r2SCAN+U gives grattarolaite (Fe3O3(PO4)) a net spin moment of 0.0 μ_B/atom.